Calculated properties

[r2SCAN meta-GGA] CaMnF₆ (No. 148), +0.5% biaxial strain in the (0001) plane (remark: doubtful: it relaxed to a cell whose proportions differ from the given one's by over 8%): softest optical mode frequency at q = 0 (negative if unstable) = 104.1 cm-1
[DFT (PBEsol)] Ga₃PSb₂ (No. 119), at 1.5 GPa (remark: without LO-TO splitting): highest optical phonon frequency at Γ = 324 cm-1
[TPSS] Ta₄InGeN₂ (No. 187): computed VBM–CBM gap = 0.00 eV
[SOGGA] K₃ZnF₆ (No. 2) (remark: doubtful: a missing or small moment may come from starting with too little spin, or none): density of electronic states g(E) within roughly 0.2 eV on either side of the Fermi level = 1.011 states/eV per atom